Task: estimate the DFT-PBEsol result for rhombohedral LaB2C [R-3m, no. 166].
Answer: formation enthalpy -0.46 eV/atom

Task: estimate the r2SCAN+rVV10 result for cubic Cr2WTa [Fm-3m, no. 225].
Answer: formation enthalpy 0.08 eV/atom

Q: What does hybrid DFT (HSE06) give for orthorhombic KRb2OCl [Cmcm, no. 63]?
A: The formation enthalpy is -1.37 eV/atom.

Q: What does DFT (r2SCAN) give for orthorhombic HgCd2Te3 [Cmc21, no. 36]?
A: The formation enthalpy is -0.43 eV/atom.